Within SCAN+rVV10, a neutral vacancy on the Hf sublattice (site 2 of 4) in Hf₄ZrSe₅Te₅ (space group P3m1, no. 156) (45-atom simulation cell, with respect to the elemental phases) (remark: doubtful: it includes the strain energy of another functional's geometry) is found to have a formation energy of 4.6 eV.
Within SevenNet-l3i5 (machine-learned potential), a neutral vacancy on the Y sublattice in Mg₂YBiO₆ (space group R3, no. 146) (40-atom simulation cell, with respect to the elemental phases) is found to have a formation energy of 12.7 eV.
Ga₂Al₂BP₅ (space group Cm, no. 8) was studied in SCAN, where its calculated band gap equals 1.3 eV.
Mg₃RuPd₂In₃ (space group P6̄2m, no. 189) was studied in PET-OMat-S (machine-learned potential), where its elastic constant C44 equals 31.68 GPa, its highest zone-centre vibration of the computed cell equals 232.4 cm⁻¹, its Poisson's ratio (Hill average) equals 0.356, its longitudinal speed of sound in a polycrystal equals 3.866 km/s, its transverse speed of sound in a polycrystal equals 1.827 km/s and its elastic Debye temperature equals 229.2 K.
A neutral vacancy on the O sublattice (site 1 of 2) in Ca₃TaO₆ (space group R3̄, no. 148) (40-atom simulation cell, with respect to the elemental phases) was studied in DFT-PBEsol, where its formation energy equals -0.4 eV.
Within DFT-r2SCAN, a substitutional vanadium impurity at the Pt site in PtCoO₂ delafossite (1 out of 7) is found to have a density of states within about 0.4 eV of the Fermi level of 0.197 states/eV per atom, a spin polarisation near the Fermi level of 38.15 %, a net spin moment of the cell of 2.342 μB and a largest spin moment on one atom of 1.762 μB.
Within DFT-PBEsol, a substitutional Sn impurity at the Al site in YGaAl₂ (space group P4/mmm, no. 123) (1 out of 16) is found to have a substitution energy of 0.0 eV.
Pt substituting for Fe (next to 8 Fe) in Fe3Ge (space group Fm-3m) (8.33% Pt) was studied in DFT-PBEsol, where its lattice constant a equals 5.698 Å, its mean distance from the doped site to its 8 nearest neighbours equals 2.513 Å and its change in volume per atom equals 3.553 %.